At the DFT (LDA) level, Cs₂ZrI₆ [Fm3̄m] (remark: doubtful: it includes the strain energy of another functional's geometry) shows a formation energy of -1.59 eV per atom.